Calculations on the reaction W(C2H4)F5* → WF5* + C2H4* on W(110) with rev-vdW-DF2 (remark: this method puts whole depositions too far uphill; a bond is so stretched that an adsorbate may be little more than its pieces) yield a ΔE of reaction with adsorbates at infinite separation of -1.15 eV.
With transition-state theory on rev-vdW-DF2//r²SCAN+rVV10, we obtain for the reaction O-H* + HfCpCl3 → O-HfCl3* + CpH (HfCpCl3 = trichloro(cyclopentadienyl)hafnium) at a full inhibitor layer of bis(dimethylamino)dimethylsilane (bound by SiMe2(NMe2)2 + H* → SiC4H12N* + C2H7N; 1.7 per nm²) on amorphous HfO$_{2}$ with 6.7 OH/nm² (1.19 nm² supercell, gas pressure 10 Pa) (remark: not checked against measurements; one patch of a glass that a learned potential made; with estimated vibrations) a log10 of net reaction events per site per second at 150 °C, disregarding competing reactions of -12.4, a log10 of net reaction events per site per second at 250 °C, disregarding competing reactions of -10.4 and a log10 of net reaction events per site per second at 350 °C, disregarding competing reactions of -9.0.
With DFT-r2SCAN, we obtain for Mo substituting for Zn (Mo$_{Zn}$) in zinc oxide (ZnO) (q = +4) (remark: rough, as a distortion around the defect is nearly unstable) an on-site force constant of Mo along the softest direction of 48.6 eV/Å², an intermediate principal value of the onsite force-constant tensor Φ$_{ii}$ of the molybdenum atom of 54.3 eV/Å² and a Mo self-force constant along the stiffest principal axis of 54.3 eV/Å².
With HSE06 on r²SCAN geometries, we obtain for the nearest metal to an H on metal at an O vacancy holding two H (charge 0) in amorphous InGaZnO4 (cooled at 3 K/ps) (remark: such values missed their lab check, which had only other elements; a learned potential made the glass; some sites include a lasting rearrangement of the glass) a ¹¹⁵In C_Q magnitude (mean of 5 In sites) of 303 MHz, a smallest ¹¹⁵In NMR quadrupolar coupling magnitude C_Q among 5 sites where the atom in question is indium of 163 MHz, a maximum magnitude of the ¹¹⁵In quadrupolar coupling constant C_Q over 5 In sites of 418 MHz and a SD (1σ) of abs(C_Q) for ¹¹⁵In over 5 In sites of 106 MHz.
With r²SCAN+rVV10 on r²SCAN geometries, we obtain for an extra Ni atom in amorphous SiO2 (charge +1, Fermi level at mid-gap, mean over cells' lowest sites) (remark: not checked against measurements; a learned potential made the glass) a formation energy in the Ni-rich limit (bulk Ni reference) of 2.37 eV and an E$_{sol}$ (ref. free Ni atom) of -2.48 eV.
With B3LYP-D4/C-PCM, we obtain for Si–Si bond cleavage by aqueous HF$_{2}$⁻ at the (100)-like SiHF-Si edge site of the H-terminated Si10 cage cluster (3 added explicit waters, c(etchant) = 1 mol/L, along the associative path) (remark: this method missed its lab check; B3LYP-D4 and ωB97M-V disagree, so the saddle may be misplaced) a Gibbs energy change at 25 °C on going from the structure at the foot of the ωB97M-V barrier to the one at its top of 97.4 kJ mol⁻¹.
With B2GP-PLYP-D3(BJ)//ωB97X-D3(BJ), we obtain for ion-pair production in the gas phase (e + WOCl$_{4}$(OH$_{2}$) → WOCl$_{3}$(OH$_{2}$)⁺ + Cl⁻ + e) (remark: not checked against measurements) a thermochemical threshold E$_{th}$(0 K) of 7.01 eV.
With DFT-PBEsol, we obtain for oxygen interstitial in an amorphous Al$_{2}$O$_{3}$ capacitor stack with W(110) electrodes (interface #2, 1.5 Å from the electrode's outermost atomic layer, 8.8×10¹³/cm²) (remark: one site in one model; not checked against measurements) a ΔE$_{f}$ at the gate-electrode Fermi level, O$_{2}$ molecules as reference of -4.31 eV.
Calculations on the gas-phase dissociation Ru(acac)2(CO)⁺ → Ru(acac)(CO) + acac⁺ (rearranged) (acac: acetylacetonato) with ωB97M-V//ωB97X-D3(BJ) (remark: not checked against measurements) yield a dissociation energy at 0 K of 5.03 eV.
With DFT-r2SCAN, we obtain for the complex formed by substitutional Ga and an interstitial C atom (Ga$_{Si}$–C$_{i}$) in silicon (Si) (overall spin moment 0 μB when the defect charge is +1, 1 μB when it is 0, metastable arrangement when it is 0) (remark: it has rearranged away from the named sites; this method missed its lab check) a donor level (1+/0) above E$_{v}$ of 0.59 eV and a donor level (1+/0) below E$_{c}$ of 0.18 eV.
Calculations on wurtzite Al0.67Sc0.33N with Ti on 6.25% of the cation sites and compensating vacancies on 2.08% of the cation sites (stress-free, one quasi-random Al28Sc16Ti3N48 cell) with DFT-HSE06 yield a piezoelectrically stiffened longitudinal sound velocity along the c axis of 8.06 km s⁻¹.
Calculations on wurtzite Al$_{0.67}$Sc$_{0.33}$N with 16.7% Ga on the cation sublattice ((0001) layer biaxially strained by +1%, one Al$_{24}$Sc$_{16}$Ga$_{8}$N$_{48}$ quasirandom cell, no configurational averaging) with DFT-r2SCAN (remark: not checked against measurements) yield a clamped static relative permittivity perpendicular to the c axis of 9.94 and an ε$_{∥}$(0) for E ∥ c at fixed strain of 13.89.
Calculations on an O atom (neighbours Ga at 1.86 Å (which has 4 O), Ga at 1.87 Å (3 O), Ga at 1.99 Å (4 O); 3.68 Å from the defect) at an O vacancy holding one H (charge 0; as H on metal; the missing O was bonded to 1 In and 2 Ga; nearest metals In at 1.9 Å, Ga at 2.0 Å, Ga at 2.3 Å, Ga at 3.2 Å and Ga at 3.6 Å) in amorphous InGaO_x (In/Ga = 1/5) with LAK on r²SCAN geometries (remark: not checked against measurements; a learned potential made the glass; this form is never the stable one in HSE06) yield an isotropic ¹⁷O hyperfine constant a$_{iso}$ of -84.0 MHz, a ¹⁷O hyperfine coupling A$_{xx}$ (smallest-magnitude principal value) of -68.0 MHz, a ¹⁷O hyperfine principal value (intermediate in magnitude) of -68.0 MHz and a ¹⁷O hyperfine coupling A$_{zz}$ (largest-magnitude principal value) of -116 MHz.
With PBEsol ΔSCF on r²SCAN+rVV10 geometries, we obtain for an O atom (in C4H12HfO4; bonded to C and Hf, and to Si of the surface) of reacted Hf(OMe)4 (turned into C4H12FHfO4 (with F from the slab, on Si)) on β-Si3N4(0001) with 6.0 F and 6.0 NH per nm² (adsorption density 0.67 nm⁻²) (remark: its lab check passed, but had no case like this; other products may be lower) a binding energy E$_{b}$ of the oxygen 1s level with respect to the vacuum level of the surface without adsorbates (calibrated to one measured line) of 538.26 eV.
With DFT-HSE06, we obtain for a regular Si-N bond near the interface of Si2N2O on Si(001) (2.2 Å into the amorphous Si2N2O from interface 1, total charge 0, reaction: Si-N + HF → Si-F + H-N) (remark: one path at one site in one model; the bonds that change differ from those named; may include a change elsewhere in the stack; not checked against measurements) a reaction energy, ΔE of -1.86 eV.
Calculations on (Y, Al) co-substituted perovskite SrTiO$_{3}$ (3 Y on Sr sites and 3 Al on Ti sites per 8 formula units) (one SQS realization, zero-stress geometry, s.g. P1) with DD-PBE0 on r²SCAN+rVV10 geometries (remark: not checked against measurements) yield a calculated energy band gap of 3.96 eV.